When the surface reaction chain-C6(ads) → CCCC(ads) + C2(ads) on the (110) surface of RhAl terminated by Al and Rh (chain-C6: a chain of bare carbon atoms) is calculated with optB88-vdW//rev-vdW-DF2 (remark: the same calculation in rev-vdW-DF2 missed its lab check), the E_TS − E_IS, with the adsorbed reactant as initial state is 1.87 eV.
When a Ga atom (bonded to 4 O; 2.28 Å from the defect) at interstitial H (charge -1; as a hydroxyl; nearest metals Zn at 2.2 Å, Ga at 2.3 Å, Zn at 2.5 Å, Zn at 2.6 Å and Zn at 2.7 Å) in Ga-Zn-O in the amorphous phase (Ga:Zn at. ratio 1:5) is calculated with HSE06 on r²SCAN geometries (remark: such values missed their lab check; a learned potential made the glass; metals trap two of the electrons, and in HSE06 such forms are almost never as stable as charge +1; includes a lasting rearrangement of the glass), the C_Q (e²qQ/h) of ⁷¹Ga is 20.6 MHz.